DFT results

[DFT-PBEsol] tetragonal Rb₂ZnGeTe₄ (No. 121): K0 = 19 GPa
[DFT-PBEsol] monoclinic Ba₃Mg₂CdO₆ (No. 5): K0 = 81 GPa